Task: estimate the HSE06 hybrid DFT result for a (20-1)-oriented In4 O12 Sn3 surface [P1] (terminated by 2 O, with 2 O and O beneath, from the bulk band edges).
Answer: electron affinity 5.41 eV

Task: estimate the r²SCAN with HSE06 band edges result for a Eu substitutional on Mg (Eu_Mg) in triclinic Mg2V2O7 (atomic position 2i: 0.07, 0.29, 0.58).
Answer: zero phonon line (hole capture at charge 0) 2.79 eV, relaxation energy (hole capture at charge 0) 0.51 eV, mean phonon energy (hole capture at charge 0) 82 meV, lower bound on the Huang Rhys factor (hole capture at charge 0) 6.2, classical barrier to nonradiative capture (hole capture at charge 0) 2.58 eV and emission peak if radiative (hole capture at charge 0) 2.28 eV

Task: estimate the HSE06 hybrid DFT result for antisite Ba on the In sublattice (Ba_In) in Ba3 In2 P4 [C2/c].
Answer: transition level above valence band (+1/-1) 0.70 eV and transition level below conduction band (+1/-1) 1.12 eV

Task: estimate the r2SCAN meta-GGA result for a (221)-oriented B4 Nd1 surface [P4/mbm] (Nd-terminated, with 4 B beneath).
Answer: work function 3.51 eV

Task: estimate the r2SCAN meta-GGA result for a (100)-oriented Heusler Cu2TiIn surface [Fm-3m] (terminated by half a plane of Cu, with TiIn beneath).
Answer: work function 4.49 eV

Task: estimate the DD-RSH-CAM result for B on O's site in HfSiO4 [I41/amd] (remark: further charges may be stable).
Answer: emission width at 300 K (hole capture at charge 0) 0.94 eV

Task: estimate the r2SCAN meta-GGA result for the (0001) surface of Sr2Mg17 [P63/mmc] (ending in 3 Mg over 3 Mg and 3 Mg).
Answer: work function 3.80 eV

Task: estimate the r2SCAN meta-GGA result for the neutral Ni vacancy (V_Ni) in C15b HfNi5 (lattice site 16e, (x, y, z) = (0.62, 0.62, 0.62), at the Ni-rich chemical potential).
Answer: unrelaxed formation energy 1.70 eV and change of net moment 0.0 μB

Task: estimate the HSE06 hybrid DFT result for an Al substitutional on Zn (Al_Zn) in Mg1 N2 Zn2 [P-3m1].
Answer: transition level above valence band (+1/0) 1.45 eV and transition level below conduction band (+1/0) 0.00 eV

Q: What does r2SCAN meta-GGA give for a (010)-oriented Ag1 O4 P1 Zn1 surface [P21/c] (ZnO2-terminated, with O beneath)?
A: The surface energy is 0.59 J/m².

Q: What does r²SCAN with HSE06 band edges give for the Hg vacancy (V_Hg) in Cu2 Ge1 Hg1 S2 Se2 [C2] (at the chemical potential limit most favorable to the defect)?
A: The formation energy with Fermi level at valence band top (charge 0) is 1.91 eV, the formation energy with Fermi level at valence band top (charge -1) is 1.93 eV and the formation energy with Fermi level at valence band top (charge -2) is 2.02 eV.

Q: What does r2SCAN meta-GGA give for a Sc substitutional on Zr neighboring the O vacancy (Sc_Zr–V_O) in monoclinic ZrO2 [P21/c] (remark: at or just beyond a band edge in HSE06)?
A: The transition level above valence band (-1/-2) is 4.35 eV.

Task: estimate the r²SCAN+rVV10 result for a (001)-oriented La1 Se6 Y3 surface [P21/m] (Se-terminated, with YSe beneath).
Answer: surface energy 0.98 J/m²

Task: estimate the r2SCAN meta-GGA result for a (110)-oriented Ga2 Ge1 Mg1 N4 surface [I-42m] (N-terminated, with 2 Ga beneath, from the bulk band edges).
Answer: electron affinity 3.87 eV

Q: What does r²SCAN+rVV10 give for Cl4 K1 Nb1 O1 [C2]?
A: The exfoliation energy is 13.0 meV/Å², the exfoliation energy is 53 meV/atom, the layer ionisation energy is 8.20 eV and the layer electron affinity is 5.37 eV.

Task: estimate the r2SCAN meta-GGA result for a (110)-oriented Au1 Er1 surface [Pm-3m] (Au1 Er1-terminated, with Au1 Er1 beneath).
Answer: surface energy 1.13 J/m²